With r2SCAN+rVV10//rev-vdW-DF2, we obtain for the reaction MoHCp(CO)3* → MoHCp(CO)2* + CO* on Mo(110) (remark: this method puts whole depositions too far uphill) a Δ_rE for separately adsorbed species of -0.73 eV.

With optB88-vdW//rev-vdW-DF2, we obtain for the reaction Co(iPr-amd)* + H* → Co* + HiPr-amd* on Co/Si-terminated CoSi(100) (HiPr-amd: N,N'-diisopropylacetamidine, iPr-amd: N,N'-diisopropylacetamidinate) (remark: this method puts whole depositions too far uphill) a Δ_rE for separately adsorbed species of 0.69 eV.

With RPBE//rev-vdW-DF2, we obtain for Co(TMEDA)Cl₂* conversion to Co(TMEDA)Cl* by reaction with Al(C₂H₅)₃* (by-product Al(C₂H₅)₃Cl*) on the Al/Co-terminated CoAl(110) slab (tmeda: tetramethylethylenediamine) (remark: this method puts whole depositions too far uphill; may include the slab's own magnetism) a Δ_rE for separately adsorbed species of 0.01 eV.

Calculations on the reaction Mo(OH)Cl4* → MoOCl4* + H* on Si-terminated tetragonal MoSi2(112) with rev-vdW-DF2 (remark: this method puts whole depositions too far uphill; the surface itself rearranges) yield a Δ_rE for separately adsorbed species of 0.03 eV.

With rev-vdW-DF2, we obtain for CHCHCHCHCH(ads) → CHCHCCHCH(ads) + H(ads) on the Ni(111) surface (remark: not checked against measurements) a Δ_rE for separately adsorbed species of -0.20 eV.

Calculations on the reaction AlMe2* → AlMe* + Me* (further dissociation; following AlMe3 → AlMe2* + Me*; the grafted Al is bonded to two O of the surface) on bare amorphous InGaZnO4 (1.16 nm² cell) with r2SCAN+rVV10 (remark: not checked against measurements; one patch of a glass that a learned potential made) yield an energy of the products relative to the reactants of -0.50 eV.

With r2SCAN+rVV10, we obtain for the reaction HfCl4 → HfCl3* + Cl* at a full inhibitor layer of pentanenitrile (bound by BuCN → C5H8N* + ½ H2; 2.7 per nm²) on W (110), bare (1.48 nm² cell) (remark: not checked against measurements) a reaction energy from the separated reactants to the adsorbed products of -1.07 eV.

Calculations on the elementary step BF(ads) + H(ads) → HF(ads) + B(ads) on Ir(211) with optB88-vdW//rev-vdW-DF2 (remark: not checked against measurements) yield a Δ_rE for separately adsorbed species of 1.83 eV.

Calculations on the reaction O-H* + TiI4 → O-TiI3* + HI on methylated amorphous SiO2 (a model of SiOCH), with 2.8 Si-CH3 and 1.4 OH per nm² (1.45 nm² cell) with r2SCAN+rVV10 (remark: not checked against measurements; one patch of a glass that a learned potential made; the slab may have a lower form) yield a reaction energy from the separated reactants to the adsorbed products of -0.67 eV, an overall energy change of reaction from isolated reactants to isolated products of -0.45 eV and an energy of desorption of the volatile product of 0.22 eV.

With r2SCAN+rVV10//rev-vdW-DF2, we obtain for MoO(NH₃)(OH)* → MoO(NH₂)(OH)* + H* on the Mo/N-terminated β-Mo₂N(001) surface (remark: this method puts whole depositions too far uphill) a Δ_rE for separately adsorbed species of -0.35 eV.

Calculations on the surface reaction CHNH₂_ads → CHNH_ads + H_ads on RhAl(110), Al/Rh termination with rev-vdW-DF2 (remark: not checked against measurements) yield a Δ_rE for separately adsorbed species of -0.40 eV.

Calculations on the reaction SiH2N(C(CH3)(NCH3))(CH3)* → SiHN(C(CH3)(NCH3))(CH3)* + H* on Ru/Si-terminated CsCl-type RuSi(110) with rev-vdW-DF2 (remark: not checked against measurements) yield a Δ_rE for separately adsorbed species of 0.17 eV.